We ran HISS on an O vacancy in amorphous In-Y oxide (In:Y = 5:1) (Fermi level at the conduction band minimum, against ½O2) (remark: a learned potential made the glass; not checked against measurements; some of its traps are shallow in r2SCAN, and may ionise in a larger cell; at some sites another trap is over 1 eV lower) and found that its standard deviation over sites of the formation energy (charge 0) is 1.03 eV.
When a defect pair of Ga-site Li and Ga-site Be in monoclinic Ga2O3 (charge 0, spin 1/2, on the Ga site with 4 O at a mean 1.84 Å and the Ga site with 4 O at a mean 1.84 Å, about C1 symmetry, nucleus: O with 1 Be at 1.65 Å and 2 Ga at 1.86 to 2.06 Å, 2.32 Å from the atom with the most spin) is calculated with r2SCAN on HSE06 geometries, the quadrupole coupling eQVzz/h of ¹⁷O is 1.70 MHz and the net spin on the atom (in its Voronoi cell) is 0.333 electrons.
When a shorted FeCAP made of (001)-oriented Pca21 Hf0.5Zr0.5O2 and W(110) electrodes (8 cation planes thick, ordered alloy, bcc W strained to fit the film, abrupt single-domain model, polarization counted from cubic fluorite, with Sc in place of all the outermost cations and 1/2 O removed for each outermost cation at its top interface) is calculated with TASK on r2SCAN+rVV10 geometries (remark: not checked against measurements; such voltages were far off in lab checks, mostly with the wrong sign), the built-in voltage (top electron barrier minus bottom, at zero displacement field) is -0.18 V.
When a free-standing (110) film of 6 cation layers cut from rutile (P42/mnm) TiO2 (2×1 cell, bare, doped with 1 Ta for Ti and 1 N for O per 38 Å² cell, dopants in the middle layers) is calculated with r2SCAN+rVV10 (remark: not checked against measurements), the mean effective coordination number of Ta is 5.9, the mean bond length of Ta is 1.984 Å, the mean Bader charge of Ta is 2.90 e, the mean number of cations bound to N is 3, the mean bond length of N is 1.930 Å and the mean Bader charge of N is -1.40 e.